Calculated properties

[r²SCAN] Cu5Zn4 (I4/mmm): wavelength of the reflectance dip = 520 nm, reflectivity at the dip wavelength = 51 %
[r²SCAN+rVV10] Ta2PtTe6 (C2/m): wavelength of the reflectance dip = 480 nm, reflectivity at the dip wavelength = 33 %
[r²SCAN] MgZrNiZn (F-43m): wavelength of the reflectance dip = 580 nm, reflectivity at the dip wavelength = 42 %
[r²SCAN] HfZn2In (P4/mmm): wavelength of the reflectance dip = 720 nm, reflectivity at the dip wavelength = 44 %
[r²SCAN] full-Heusler Fe2VSn: wavelength of the reflectance dip = 700 nm, reflectivity at the dip wavelength = 52 %
[r²SCAN] Er5Si3C (P63/mcm): wavelength of the reflectance dip = 660 nm, reflectivity at the dip wavelength = 41 %
[r²SCAN] Hf4AuC2Bi (P-6m2): wavelength of the reflectance dip = 410 nm, reflectivity at the dip wavelength = 38 %
[r²SCAN] Ni2Zn3Sn2 (P63/mmc): wavelength of the reflectance dip = 420 nm, reflectivity at the dip wavelength = 47 %
[r²SCAN+rVV10] Cu3GaTe4 (R3m): wavelength of the reflectance dip = 550 nm, reflectivity at the dip wavelength = 16 %
[r²SCAN] BaMg6Sn2 (P4/mmm): wavelength of the reflectance dip = 440 nm, reflectivity at the dip wavelength = 64 %
[r²SCAN] NiCrN2 (I-42d): wavelength of the reflectance dip = 620 nm, reflectivity at the dip wavelength = 45 %
[r²SCAN] CaPtIn5 (P4/mmm): wavelength of the reflectance dip = 450 nm, reflectivity at the dip wavelength = 58 %